r2SCAN ΔSCF on r2SCAN+rVV10 geometries run on bare Rh(111), surface Rh atom (bonded to H and 9 Rh, and to S of the adsorbate; 0.1 Å above the adsorbate-free surface's top heavy atom) beside reacted MeSH (split into CH3S (on Rh) and H (on Rh)), coverage 1.01 per nm² (remark: its lab check passed, but had no case like this; other products may be lower) finished: Rh 3d5/2 core-level binding energy (CLBE, Fermi-level reference, aligned to one measured peak) = 307.11 eV, binding energy offset of the rhodium 3d5/2 photoemission peak from the substrate's own peak = -0.11 eV, Rh 3d5/2 BE shift from the substrate line (initial-state part only) = -0.31 eV, final-state term of ΔE_B(Rh 3d5/2) relative to the substrate peak = 0.20 eV